First-principles data

Q: What does r2SCAN+rVV10 give for a ferroelectric o-phase (Pca21) ZrO<sub>2</sub> (001) layer between two grounded Ti-terminated TiN (111) contacts (8 cation planes thick, rock-salt TiN strained to fit the film, abrupt single-domain model, polarization counted from cubic fluorite, with 1/2 O removed for each outermost cation at its top interface, polarized toward the top interface) (remark: not checked against measurements; includes any change in the interface's reconstruction)?
A: The energy change from the stoichiometric interface (relative to O2 at 0 K, uncorrected) is 5.48 eV per O removed.

Task: estimate the spin-polarized r2SCAN+rVV10 on geometries relaxed without spin result for a shorted capacitor of polar (Pca21) Hf0.5Zr0.5O2 (001) between O-ended IrO2(100) electrodes (8 cation planes thick, ordered alloy, rutile IrO2 strained to fit the film, abrupt single-domain model, polarization counted from cubic fluorite, with 1/2 O removed for each outermost cation at its top interface, polarized away from the top interface) (remark: not checked against measurements; the reference film became distorted at an interface; includes any change in the interface's reconstruction).
Answer: energy change from the stoichiometric interface (relative to O2 at 0 K, uncorrected) 2.68 eV per O removed

Task: estimate the r2SCAN+rVV10 result for a shorted capacitor of polar (Pca21) ZrO2 (001) between Mo(110) electrodes (8 cation planes thick, bcc Mo strained to fit the film, abrupt single-domain model, polarization counted from cubic fluorite, with 1 O removed for each outermost cation at its top interface, polarized toward the top interface) (remark: not checked against measurements; an energy is sensitive to the k-mesh; includes any change in the interface's reconstruction).
Answer: energy change from the stoichiometric interface (relative to O2 at 0 K, uncorrected) 4.78 eV per O removed